{"formula": "Ba3Ge4", "sg": "Immm", "case": "(1 0 0)-oriented surface, 4.2 Å slab", "xc": "HSE06", "density of states N(E) averaged over approximately EF ± 0.2 eV [states/eV per atom]": 0.712}
{"formula": "AlFe2Si", "sg": "P4/mmm", "xc": "optB86b-vdW", "density of states N(E) averaged over approximately EF ± 0.2 eV [states/eV per atom]": 0.875, "Fermi-surface average of vF [10⁵ m/s]": 2.801}
{"formula": "WV2Si2", "sg": "P4/mbm", "xc": "HSE06", "density of states N(E) averaged over approximately EF ± 0.2 eV [states/eV per atom]": 0.492}
{"formula": "Ti3WC4", "sg": "I4/mmm", "case": "(1 0 0)-oriented surface, 8.6 Å slab", "xc": "HSE06", "density of states N(E) averaged over approximately EF ± 0.2 eV [states/eV per atom]": 0.185}
{"formula": "Ni2CaP4", "sg": "Fddd", "case": "(0 1 0)-oriented surface, 4.6 Å slab", "xc": "r2SCAN+rVV10", "remark": "doubtful", "density of states N(E) averaged over approximately EF ± 0.2 eV [states/eV per atom]": 0.428}
{"formula": "Ga2SbS4", "sg": "I4/m", "case": "(1 0 0)-oriented surface, 7.2 Å slab", "xc": "rev-vdW-DF2", "density of states N(E) averaged over approximately EF ± 0.2 eV [states/eV per atom]": 0.679}
{"formula": "tetragonal MoB", "case": "(1 0 0)-oriented surface, 4.7 Å slab", "xc": "r2SCAN+SOC", "density of states N(E) averaged over approximately EF ± 0.2 eV [states/eV per atom]": 0.668}
{"formula": "PtTa", "sg": "P4/nmm", "xc": "LDA", "density of states N(E) averaged over approximately EF ± 0.2 eV [states/eV per atom]": 0.492, "Fermi-surface average of vF [10⁵ m/s]": 5.083}
{"formula": "TaRh2Al", "sg": "P4/mmm", "case": "(110) surface, 6.1 Å film", "xc": "HSE06", "remark": "doubtful", "density of states N(E) averaged over approximately EF ± 0.2 eV [states/eV per atom]": 0.444}
{"formula": "AlPd7Ge2", "sg": "I4/mmm", "case": "(1 0 0)-oriented surface, 4.0 Å slab", "xc": "HSE06", "density of states N(E) averaged over approximately EF ± 0.2 eV [states/eV per atom]": 0.323}
{"formula": "Ag2Au3", "sg": "I4/mmm", "case": "(1 1 0)-oriented surface, 8.1 Å slab", "xc": "LDA", "remark": "doubtful", "density of states N(E) averaged over approximately EF ± 0.2 eV [states/eV per atom]": 0.277}
{"formula": "ordered Mg0.25Zn0.75Rh", "sg": "R-3m", "case": "(11-20)-oriented surface, 10.6 Å slab", "xc": "N12", "density of states N(E) averaged over approximately EF ± 0.2 eV [states/eV per atom]": 0.900}